1. Cs2LiLaI6 (Fm-3m): PET-OMAD-S (machine-learned potential) (remark: without LO-TO splitting) ω_max(Γ) 242 1/cm
2. Pd2P (Cmc21, orthorhombic): HSE06 mean atomic volume 14.4 Å³ per atom
3. PbSiTeO6 (P-6c2, hexagonal): GGA-PBEsol lowest q = 0 optical phonon frequency ν_opt (minus sign if imaginary) 64.67 1/cm, relative permittivity εr (electronic contribution, averaged over directions) 4.293, polarization-averaged long-wavelength refractive index 2.072, double refraction (ne − no) -0.011
4. Ni4La2Mg3Ca (C222, orthorhombic): PBEsol+DMFT maximum long-time d-shell magnetic moment in the paramagnetic phase 0.050 μ_B, maximum equal-time d-shell moment 0.943 μ_B, effective mass enhancement 1.177
5. Ir3Co (I4/mmm), +2% uniaxial strain along [001]: LDA magnetic moment 0.00 Bohr magnetons per atom
6. GaCuV2 (Ama2, orthorhombic): AM05 calculated band gap 0.00 eV
7. InCoSrO6 (P-31c, trigonal): PET-OMat-S (machine-learned potential) mean atomic volume 14.4 Å³ per atom
8. Ag8TiZr (C2/m, monoclinic): MS-B86bl formation energy per atom -0.03 eV/atom